Formula & Space group & Method & Magnetization M [μ_B/atom] \\
\hline
monoclinic SiSeS & C2/m & r2SCAN+rVV10 & 0.00 \\
orthorhombic Li$_2$SiO$_3$ & Cmc2$_1$ & r²SCAN & 0.00 \\
monoclinic Sc$_2$LiO$_3$ & C2/m & r²SCAN & 0.00 \\
PN2H & P212121 & r²SCAN & 0.00 \\